crystal; space group; system; theory; remark; result
Y3Si; -; (010) film, about 14 Å thick, with Lu for the outermost Y; DFT-HSE06; -; calculated bandgap energy 0.00 eV
VSi2O6; C2/c, No. 15; (001) face, 5.0 Å film; PBEsol+DMFT; -; "maximum long-time d-shell magnetic moment in the paramagnetic phase 0.998 μB; largest unscreened (instantaneous) d-shell local moment 1.548 μB"
Y5S6; C2/m; (010) surface, 5.8 Å film; DFT-HSE06; doubtful: it includes the strain energy of another functional's geometry; surface energy per unit area 1.48 J m-2
CoNb3S6; P6_322, No. 182; Nb-site Zr (site 1 of 2), 1 in 12; r²SCAN+SOC; doubtful: it includes the strain energy of another functional's geometry; substitutional energy -0.81 eV